r²SCAN gives CrTi<sub>15</sub>N<sub>8</sub> (#44) (no spin) a density of 5.05 g/cm³, a cohesive energy of 6.05 eV/atom and a states at Fermi level of 0.483 per eV per atom.
optB86b-vdW predicts that Sn<sub>2</sub>SeBr<sub>2</sub> (#166) has a formation energy of -0.63 eV/atom.